{"formula": "TiN(111) with a mixed O/OH termination (O:OH = 2:1) filling all sites of the next N layer", "case": "Br atom (bonded to Hf; accepting an H bond from O; one of 4 alike) of intact adsorbed HfBr4, coverage 1.08 per nm²", "xc": "r²SCAN+rVV10", "remark": "an idealized termination", "bond length Br-Hf [Å]": 2.59, "hydrogen-bond length from H to its acceptor (accepted from O) [Å]": 2.21, "height above the adsorbate-free surface's top heavy atom [Å]": 2.7}
{"formula": "gas-phase EI fragmentation pathway SbF4 + e⁻ → SbF3 + F⁺ + 2e⁻", "xc": "CCSD(T)//ωB97X-D3(BJ)", "remark": "not checked against measurements", "thermochemical threshold energy at 0 K [eV]": 19.02}
{"formula": "dissociation AlI* → Al* + I* on Al/Ni-terminated NiAl(110)", "xc": "r²SCAN+rVV10//rev-vdW-DF2", "remark": "this method puts whole depositions too far uphill", "reaction energy (each species adsorbed separately) [eV]": 0.57}
{"formula": "a-InGaZnO (In:Ga:Zn = 1:3:2)", "case": "Ga atom (bonded to 4 O; 3.88 Å from the defect) at an O vacancy holding one H (charge -1; as H on metal; the missing O was bonded to 2 In and 1 Ga; nearest metals Ga at 1.8 Å, In at 1.8 Å, In at 2.0 Å, Ga at 3.2 Å and Ga at 3.2 Å)", "xc": "LAK on r²SCAN geometries", "remark": "such values missed their lab check; a learned potential made the glass; it may ionize in a larger cell; metals trap two of the electrons, and in HSE06 such forms are almost never as stable as charge +1; the sign means little, as η is near 1", "quadrupole coupling C_Q of ⁷¹Ga [MHz]": 18.3}
{"formula": "copper (Cu)", "sg": "Fm-3m, cubic", "case": "F-S complex formed by replacing two Cu atoms with one F and one S, 108-site supercell, 3.74 Å apart, on lattice sites 4.37 Å apart, sharing 2 host neighbours", "xc": "r²SCAN", "remark": "this method missed its lab check on indium's pairs in Cu and Ag", "binding energy (positive if they attract) [eV]": 0.014}
{"formula": "NaCl-type ZnO with Ca substituting 50% of the cations", "case": "stress-free, one quasi-random Zn24Ca24O48 cell", "xc": "LDA", "remark": "not checked against measurements", "lattice constant a [Å]": 4.486}
{"formula": "isolated neutral Ag–Re atom pair", "case": "lowest electronic state found, spin-unrestricted", "xc": "scalar-relativistic r²SCAN", "expectation value of S² (0.4 Å apart)": 6.01, "expectation value of S² (0.45 Å apart)": 2.10, "expectation value of S² (0.5 Å apart)": 2.02, "expectation value of S² (0.6 Å apart)": 6.01, "expectation value of S² (0.7 Å apart)": 2.02, "expectation value of S² (0.8 Å apart)": 2.03}
{"formula": "hydroxylated monoclinic HfO2(-111), with 2.3 terminal OH and 2.3 bridging OH per nm²", "case": "O atom (in C9H21O3Ti; bonded to C and Ti) of the adsorbed product of the step O-H* + Ti(OiPr)4 → O-Ti(OiPr)3* + iPrOH, coverage 0.76 per nm²", "xc": "PBEsol ΔSCF on r²SCAN+rVV10 geometries", "remark": "its lab check passed, but had no case like this; the product may have lower forms", "core-level O 1s binding energy (from the vacuum level of the adsorbate-free surface, calibrated to one measured line) [eV]": 536.42, "core-level O 1s binding-energy shift (relative to the substrate's own line) [eV]": 1.07}
{"formula": "GaN with 4.17% cation-site Yb doping in the layered-hexagonal (h-BN-type) phase, layers held planar", "case": "stress-free, one quasi-random Ga46Yb2N48 cell", "xc": "HSE06 on r²SCAN+rVV10 geometries", "remark": "this method missed its lab check; 4f levels left out", "calculated band gap (counting any defect levels) [eV]": 2.66}
{"formula": "homogeneous gas-phase protolytic reaction between RhCl(CO)2 and H2O2 producing Rh(OOH)(CO)2 and HCl", "xc": "transition-state theory with Eckart tunneling on ωB97M-V//ωB97X-D3(BJ)", "remark": "this method missed its lab check on rates", "log10 of the rate constant in cm³ molecule⁻¹ s⁻¹ (100 °C, high-pressure limit)": -16.9, "log10 of the rate constant in cm³ molecule⁻¹ s⁻¹ (200 °C, high-pressure limit)": -16.4, "log10 of the rate constant in cm³ molecule⁻¹ s⁻¹ (300 °C, high-pressure limit)": -16.0, "log10 of the rate constant in cm³ molecule⁻¹ s⁻¹ (400 °C, high-pressure limit)": -15.7}
{"formula": "one Kr atom on free-standing graphene with a six-atom hole (one ring) whose 6 rim atoms each carry one H", "xc": "RPBE-D3(0) on r²SCAN+rVV10 geometries", "remark": "r2SCAN+rVV10 missed its lab check on the few such cases measured", "adsorption energy (in its physisorption well, negative if bound) [eV]": -0.145}
{"formula": "isolated neutral Mn–In atom pair", "case": "lowest electronic state found, relative to the separate atoms", "xc": "scalar-relativistic MP2", "remark": "not checked against measurements; less sure, as one determinant describes the pair poorly", "interaction energy (1.4 Å apart) [eV]": 31.01}
{"formula": "niobium trialuminide (NbAl3)", "sg": "I4/mmm, tetragonal", "case": "bound O–vacancy pair, with the vacancy on the Nb site,, O next to 4 Al, including the vacancy's formation, O taken from H2O with release of H2, removed Nb referred to the pure element", "xc": "PBEsol on rescaled r²SCAN geometries", "remark": "not checked against measurements", "solution energy (without zero-point energy) [eV]": 1.65, "solution energy (with zero-point energy from r2SCAN) [eV]": 1.42}
{"formula": "interfacial Al in the Ir(111)/Ta-TaN(0001) coincidence interface (Ta-terminated TaN, WC structure type)", "case": "one solute atom per 1.02 nm², matched at 16:13 surface cells, rotated by 13.9°, TaN strained by 2.7% and 2.7%", "xc": "PBEsol", "remark": "the same calculation in r2SCAN missed its lab check; an idealized interface, with no sites tried inside the TaN; the conductor would break within itself first", "Rice-Wang change in the work of separation per solute atom (negative if embrittling) (solute on the TaN fracture surface) [eV]": 1.10}
{"formula": "hafnon (hafnium silicate)", "case": "C in an interstitial position, in the growth that favours it most, with chemical potentials relative to the elements of 0 eV for C", "xc": "r²SCAN with HSE06 band edges", "remark": "a lower state may be missing; not checked against measurements", "formation energy with Fermi level at valence band top (charge +3) [eV]": -2.41, "formation energy with Fermi level at valence band top (charge +2) [eV]": 0.41, "formation energy with Fermi level at valence band top (charge +1) [eV]": 4.05, "formation energy with Fermi level at valence band top (charge 0) [eV]": 7.06, "formation energy with Fermi level at valence band top (charge -1) [eV]": 11.13, "formation energy with Fermi level at valence band top (charge -2) [eV]": 15.82}
{"formula": "free-standing 1T-ZrSe2 monolayer with one Zr atom replaced by vanadium", "xc": "dielectric-dependent range-separated hybrid r²SCAN", "remark": "depends on the cell's size; the defect holds the carrier little better than the perfect sheet does; such values missed their lab check", "transition level above valence band (+1/0) [eV]": -0.08, "transition level below conduction band (+1/0) [eV]": 1.90, "transition level relative to the vacuum level (+1/0) [eV]": -6.58}
{"formula": "H-loss step CH3CH2CH* → CH3CH2C* + H* on the ScSi(010) slab (Sc/Si-terminated, bulk cell edges c < a < b)", "xc": "rev-vdW-DF2", "remark": "this method missed its lab check; the program warned about an electronic state", "activation barrier from the adsorbed reactant [eV]": 0.88}
{"formula": "wurtzite Al0.83Sc0.17N alloyed with In at 4.17% of the cation sites", "case": "stress-free, one quasi-random Al38Sc8In2N48 cell, single domain", "xc": "PBEsol", "remark": "not checked against measurements", "piezoelectric constant e33 [C/m²]": 1.92, "piezoelectric constant e31 [C/m²]": -0.69, "piezoelectric constant e15 [C/m²]": -0.33, "piezoelectric constant e31,f of a clamped film [C/m²]": -1.57}
{"formula": "V_O–N complex near the a-Al2O3/a-InGaZn4O7 interface", "case": "0.2 Å into the amorphous Al2O3 from interface 1", "xc": "HSE06", "remark": "one site in one model; shallow levels aren't counted; includes a wider rearrangement of the stack; a charge that is stable in HSE06 wasn't tried in r2SCAN", "stable charge with the Fermi level at the VBM of amorphous InGaZn4O7 [e]": 3, "stable charge with the Fermi level at the CBM of amorphous InGaZn4O7 [e]": -1}
{"formula": "gas-phase reaction LaMe3 + H2O → LaMe2(OH) + CH4", "xc": "ωB97M(2)//PBE0-D3(BJ)", "remark": "not checked against measurements; the reactants first form a complex; the barrier from the reactants' complex may be much higher", "activation enthalpy at 298 K (one step, from separated reactants) [kJ/mol]": -78.1}
{"formula": "copper dialuminide (CuAl2)", "sg": "I4/mcm, tetragonal", "case": "(110)-oriented surface, outer planes as cut: Al/Cu2/Al/Al2 at depths of 0.0/0.8/1.6/2.9 Å, axes: 6.0 × 6.0 × 4.9 Å", "xc": "rev-vdW-DF2", "remark": "not checked against measurements", "work function [eV]": 4.48}
{"formula": "freestanding anatase (I41/amd) TiO2 (001) slab with 6 cation layers", "case": "2×2 cell, with 1 H2O taken up on each face per 57 Å² cell", "xc": "one-shot HSE06 on r²SCAN+rVV10 orbitals and geometries", "remark": "not checked against measurements; sensitive to the arrangement of H; one-shot gaps come out too wide in this compound; the k-mesh can miss a band edge", "electron affinity (from the bulk band edge, mean of both faces) [eV]": 3.73}
{"formula": "a-InGaZnO (In:Ga:Zn = 3:1:1)", "case": "O atom (of a hydroxyl; neighbours In at 2.20 Å (which has 5 O), In at 2.21 Å (6 O), In at 2.38 Å (6 O); H at 1.009 Å; 1.01 Å from the defect) at interstitial H (charge +1; as a hydroxyl; nearest metals In at 2.6 Å, In at 2.6 Å, In at 2.8 Å, In at 2.9 Å and In at 3.1 Å)", "xc": "r²SCAN with half a core hole", "remark": "such values missed their lab check; a learned potential made the glass", "shift of the onset of the O K-edge absorption (relative to the same atom without the defect) [eV]": 1.93, "shift of the centroid of the O K-edge absorption (relative to the same atom without the defect) [eV]": 1.68}
{"formula": "gaseous HfCl3(dmp)⁺", "case": "doublet, cation of: trichloro(3-dimethylaminopropyl)hafnium", "xc": "ωB97X-D3(BJ)", "highest Hirshfeld spin population on one Cl atom": 0.04, "Hirshfeld spin population on the 3-dimethylaminopropyl ligand": 0.83}